Calculated properties

Formula	Space group	Theory	Result
Al₅P₂As₂Sb	R3m, No. 160	PBEsol	polycrystalline shear modulus in the Voigt-Reuss-Hill approximation 38.83 GPa; Hill-averaged Young's modulus 98.75 GPa; stiffness matrix element C11 130.9 GPa; stiffness matrix element C12 45.63 GPa; stiffness matrix element C13 38.40 GPa
strontium zinc oxide	P3₁21, No. 152	PBEsol	stiffness matrix element C33 131.9 GPa; stiffness matrix element C44 32.52 GPa; largest normal-mode wavenumber at the simulation cell's Brillouin-zone center 624.7 1/cm; Poisson's ratio (Hill) 0.362; polycrystalline longitudinal sound velocity 5.251 km/s; shear sound speed (polycrystalline) 2.439 km/s